DFT results

## Al diffusion along the Σ13 (431)[-111] symmetric tilt grain boundary in fcc Cu
DFT (r2SCAN) results
remark: this method missed its lab check; may depend on the cell's width
diffusion barrier of the Al interstitial or interstitialcy along [-111]: 1.51 eV
diffusion barrier of the Al interstitial or interstitialcy along [2-57]: 1.51 eV